DFT results

Pb2InVO6 (space group No. 25) by rev-vdW-DF2 -> formation energy -1.84 eV/atom